DFT results

With a mean-field microkinetic model on RPBE//rev-vdW-DF2 (worse than guessing on published processes), we obtain for thermal ALD of Mo on Mo(110) from Mo((CH3)3CN)2(N(CH3)2)2, then H2O2 (doses: 10 Pa for 2 s then 100 Pa for 10 s, with 5 s purges) (remark: this model missed its lab check; the model has no sink for the precursor's carbon, so any that stays limits growth; saturation is unsure, as dense layers rebuild the surface; no growth of Mo, with solid Mo4O11 favoured; that may be false, as this functional puts deposition too far uphill) a net Mo deposition per ALD cycle at 100 °C of 0.00 atoms/nm², a net Mo deposition per ALD cycle at 200 °C of 0.00 atoms/nm², a net Mo deposition per ALD cycle at 300 °C of 0.00 atoms/nm² and a net Mo deposition per ALD cycle at 400 °C of 0.00 atoms/nm².